Calculated properties

Q: What does rev-vdW-DF2 give for single K atom on free-standing monolayer 1H-TaS₂ with one S of the top layer substituted by O (at the first-order saddle point of the penetration path)?
A: The nearest-neighbor K–S distance is 2.72 Å and the ΔE_def(sheet) is 4.94 eV.